[r²SCAN] gallium vacancy near the interface of SiO₂ with the two polar faces of Al₀.₂₅Ga₀.₇₅N, 5.8 Å into the Al0.25Ga0.75N from interface 1, the metal face, (0001), of Al0.25Ga0.75N against SiO2, at a site bonded to 4 N (remark: one site in one model; a metastable level in HSE06; the defect moves or rebonds away from this site; not converged with the cell's size; a broken-symmetry spin state; the same calculation in HSE06 missed its lab check): +2/+1 CTL relative to the Al₀.₂₅Ga₀.₇₅N VBM = 0.41 eV
[r²SCAN] Al vacancy near the interface of Si₃N₄ deposited on the polar faces of Al₀.₂₅Ga₀.₇₅N, 5.8 Å into the Al0.25Ga0.75N from interface 1, the metal face, (0001), of Al0.25Ga0.75N against Si3N4, at a site bonded to 4 N (remark: one site in one model; a metastable level in HSE06; the defect moves or rebonds away from this site; a broken-symmetry spin state; the same calculation in HSE06 missed its lab check): +2/+1 CTL relative to the Al₀.₂₅Ga₀.₇₅N VBM = 0.60 eV